{"compound": "Ba2Hf3O8", "space_group": "C2/m", "system": "(100) surface, ending in Ba over 4 O", "method": "r²SCAN", "surface energy [J/m²]": 0.65}
{"compound": "LiMn2O4 (lithium manganese oxide)", "space_group": "C2/m", "system": "(100) face, Li termination above 2 O, from the bulk band edges", "method": "HSE", "electron affinity [eV]": 3.56}